Calculated properties

When the reaction HCOOH* + O* → HCOO* + OH* on Ru(10-15) is calculated with harmonic transition-state theory on RPBE//rev-vdW-DF2 (remark: the barrier may be too low, as DFT didn't follow the whole path), the log10 of the forward rate constant in s⁻¹ (200 °C, per site at unit coverages) is 9.6, the log10 of the forward rate constant in s⁻¹ (300 °C, per site at unit coverages) is 10.2, the log10 of the forward rate constant in s⁻¹ (400 °C, per site at unit coverages) is 10.7 and the log10 of the backward rate constant in s⁻¹ (300 °C, per site at unit coverages) is 1.0.

When the reaction BBr3* → BBr2* + Br* on Mo(110) is calculated with harmonic transition-state theory on optB88-vdW//rev-vdW-DF2 (remark: the same calculation in rev-vdW-DF2 missed its lab check on barriers; the saddle is mainly another motion than the bond's breaking; a reactant or product has no intact minimum), the log10 of the forward rate constant in s⁻¹ (200 °C) is 11.9, the log10 of the forward rate constant in s⁻¹ (300 °C) is 12.0, the log10 of the forward rate constant in s⁻¹ (400 °C) is 12.1 and the log10 of the reaction probability per collision from the gas (300 °C) is 0.0.

When loss of one N atom from adsorbed CH<sub>2</sub>N to the surface, forming CH<sub>2</sub>* and N*, on Si-terminated WSi<sub>2</sub>(112) in the tetragonal phase is calculated with harmonic transition-state theory on optB88-vdW//rev-vdW-DF2 (remark: the same calculation in rev-vdW-DF2 missed its lab check on barriers; the surface itself rearranges), the log10 of the forward rate constant in s⁻¹ (200 °C) is 2.7, the log10 of the forward rate constant in s⁻¹ (300 °C) is 4.5, the log10 of the forward rate constant in s⁻¹ (400 °C) is 5.8 and the log10 of the backward rate constant in s⁻¹ (300 °C, per site at unit coverages) is 0.1.

We ran harmonic transition-state theory on r2SCAN+rVV10//rev-vdW-DF2 on SiH<sub>2</sub>N(CH<sub>3</sub>)<sub>2</sub>* → N(CH<sub>3</sub>)<sub>2</sub>* + SiH<sub>2</sub>* on Si-terminated CoSi<sub>2</sub>(111) (remark: the same calculation in rev-vdW-DF2 missed its lab check on barriers) and found that its log10 of the forward rate constant in s⁻¹ (200 °C) is 5.4, its log10 of the forward rate constant in s⁻¹ (300 °C) is 6.8, its log10 of the forward rate constant in s⁻¹ (400 °C) is 7.8 and its log10 of the backward rate constant in s⁻¹ (300 °C, per site at unit coverages) is 8.2.

We ran harmonic transition-state theory on r2SCAN+rVV10//rev-vdW-DF2 on CH<sub>3</sub>CH* dissociation into CH<sub>3</sub>* and CH* on Rh(111) (remark: the same calculation in rev-vdW-DF2 missed its lab check on barriers; the slab's lower magnetic state isn't used) and found that its log10 of the forward rate constant in s⁻¹ (200 °C) is 3.1, its log10 of the forward rate constant in s⁻¹ (300 °C) is 4.8, its log10 of the forward rate constant in s⁻¹ (400 °C) is 6.0 and its log10 of the backward rate constant in s⁻¹ (300 °C, per site at unit coverages) is 1.6.

We ran harmonic transition-state theory on r2SCAN+rVV10//rev-vdW-DF2 on the reaction CF3C(O)CC(CF3)O* → CF2C(O)CC(CF3)O* + F* on Ir(211) (remark: the same calculation in rev-vdW-DF2 missed its lab check on barriers) and found that its log10 of the forward rate constant in s⁻¹ (200 °C) is 3.7, its log10 of the forward rate constant in s⁻¹ (300 °C) is 5.3, its log10 of the forward rate constant in s⁻¹ (400 °C) is 6.5 and its log10 of the backward rate constant in s⁻¹ (300 °C, per site at unit coverages) is 0.7.

We ran harmonic transition-state theory on rev-vdW-DF2 on the reaction AlHI* → AlH* + I* on Al-terminated θ-CuAl2(001) (remark: this method missed its lab check on barriers) and found that its log10 of the forward rate constant in s⁻¹ (200 °C) is 10.7, its log10 of the forward rate constant in s⁻¹ (300 °C) is 10.9, its log10 of the forward rate constant in s⁻¹ (400 °C) is 11.2 and its log10 of the backward rate constant in s⁻¹ (300 °C, per site at unit coverages) is 10.3.

We ran harmonic transition-state theory on rev-vdW-DF2 on loss of one Br atom from adsorbed SiBr<sub>3</sub> to the surface, forming SiBr<sub>2</sub>* and Br*, on Si-terminated TiSi<sub>2</sub> (C54) (111) (remark: this method missed its lab check on barriers) and found that its log10 of the forward rate constant in s⁻¹ (200 °C) is 11.2, its log10 of the forward rate constant in s⁻¹ (300 °C) is 11.4, its log10 of the forward rate constant in s⁻¹ (400 °C) is 11.6 and its log10 of the backward rate constant in s⁻¹ (300 °C, per site at unit coverages) is 10.6.

When SiH<sub>2</sub>N(CH<sub>3</sub>)<sub>2</sub>* dissociation into N(CH<sub>3</sub>)<sub>2</sub>* and SiH<sub>2</sub>* on W(110) is calculated with harmonic transition-state theory on rev-vdW-DF2 (remark: this method missed its lab check on barriers), the log10 of the forward rate constant in s⁻¹ (200 °C) is 10.2, the log10 of the forward rate constant in s⁻¹ (300 °C) is 10.8, the log10 of the forward rate constant in s⁻¹ (400 °C) is 11.2 and the log10 of the backward rate constant in s⁻¹ (300 °C, per site at unit coverages) is 6.5.

When the reaction SiI3OC(CH3)(CHC(CH3)(O))* → acac* + SiI3* on Si-terminated MnP-type RhSi(011) (axes b < a < c) (acac: acetylacetonate) is calculated with harmonic transition-state theory on rev-vdW-DF2 (remark: this method missed its lab check on barriers; a lower, chelated state may have been missed; only an estimate, as no saddle converged; a reactant or product has no intact minimum; further bonds break past the saddle), the log10 of the forward rate constant in s⁻¹ (200 °C) is 5.6, the log10 of the forward rate constant in s⁻¹ (300 °C) is 6.7 and the log10 of the forward rate constant in s⁻¹ (400 °C) is 7.6.

We ran harmonic transition-state theory on optB88-vdW//rev-vdW-DF2 on MoOCl<sub>3</sub>* → MoCl<sub>3</sub>* + O* on the Si-terminated (10-11) surface of hexagonal MoSi<sub>2</sub> (remark: the same calculation in rev-vdW-DF2 missed its lab check on barriers; the surface itself rearranges) and found that its log10 of the forward rate constant in s⁻¹ (200 °C) is 4.1, its log10 of the forward rate constant in s⁻¹ (300 °C) is 5.6, its log10 of the forward rate constant in s⁻¹ (400 °C) is 6.6, its log10 of the backward rate constant in s⁻¹ (300 °C, per site at unit coverages) is 4.5 and its log10 of the reaction probability per collision from the gas (300 °C) is 0.0.

We ran harmonic transition-state theory on rev-vdW-DF2 on *COOH → *CO<sub>2</sub> + *H on the Ni/Si-terminated NiSi(111) facet (remark: this method missed its lab check on barriers) and found that its log10 of the forward rate constant in s⁻¹ (200 °C) is 7.4, its log10 of the forward rate constant in s⁻¹ (300 °C) is 8.4, its log10 of the forward rate constant in s⁻¹ (400 °C) is 9.1 and its log10 of the backward rate constant in s⁻¹ (300 °C, per site at unit coverages) is 2.2.